DFT results

Al2O3 (Cmc21, No. 36), temperature: 300, grain: 20 by Boltzmann equation in PET-MAD, on a structure that the potential relaxed and DFT didn't → relative coherence contribution to the lattice thermal conductivity at 300 K (BTE, machine-learned potential) 1.21 %, MLIP-BTE ratio of four-phonon to total scattering for heat-conducting modes at T = 300 K 13.5 %, Λ50 at 300 K (phonon BTE, MLIP) 52.2 nm, a-axis lattice thermal conductivity at 300 K (BTE, machine-learned potential) 20.21 W/m·K, lattice thermal conductivity along the b axis at 300 K from the Boltzmann transport equation with a machine-learning potential 28.53 W/m·K, c-axis lattice thermal conductivity at 300 K from the Boltzmann transport equation with a machine-learned potential 27.54 W/m·K; vs experimental value: Al2O3 (corundum, R-3c): thermal conductivity = 0.3 W/(cm K) (in the basal plane, 298 K), thermal conductivity = 33 W/(m K) (along c, 298 K)